Simulation summary

rev-vdW-DF2 gives Ti(N(CH3)2)3Cp adsorbed on Si-terminated C54-TiSi2(111) precovered with 17.6 Ti per nm² (periodic surface cell of 1.82 square nanometres) a shortest adsorbate-surface Ti-Ti bond length of 3.13 Å, a closest N(ads)–Ti(surf) contact of 2.11 Å, a closest C(ads)–Ti(surf) contact of 2.26 Å, a closest H(ads)–Ti(surf) contact of 2.03 Å, a maximum Ti–N bond distance in the adsorbate of 2.12 Å and a maximum C–N bond distance in the adsorbate of 1.48 Å.
rev-vdW-DF2 predicts that Ti(N(CH3)2)Cl adsorbed on Si/Ti-terminated Ti5Si3(0001) (remark: the program warned about an electronic state) has a shortest adsorbate-surface Ti-Ti bond length of 2.60 Å, a closest Ti(ads)–Si(surf) contact of 2.61 Å, a closest N(ads)–Ti(surf) contact of 2.13 Å, a closest Cl(ads)–Ti(surf) contact of 2.50 Å, a length of the Ti–N bond in the adsorbed state of 2.11 Å and a maximum C–N bond distance in the adsorbate of 1.48 Å.